Crystal  Symmetry  Theory  Result
rhombohedral Cd5S2SeTe2  #160  PET-OMat-S (machine-learned potential)  lowest optical phonon at the zone centre (negative if imaginary) 23.48 cm⁻¹; mean lattice thermal conductivity at 300 K 2.438 W/(m K); lattice thermal conductivity across the c axis at 300 K 2.677 W/(m K); mean lattice thermal conductivity at 300 K with a single isotope of each element 2.462 W/(m K)
orthorhombic HgPt2La2  #71  DFT-HSE06  lowest optical phonon at the zone centre (negative if imaginary) 57.42 cm⁻¹